Computed values

Formula  Case  Method  d_min(H_ads···Cl_surf), nonbonded [Å]  Largest change in d(S–H) from the free to the adsorbed molecule [Å]
H2S adsorbed on Cl-terminated Ge(100)-(2×1) with one Cl per dimer atom  molecularly adsorbed at 0.78 per nm²  r2SCAN+rVV10  3.04  0.001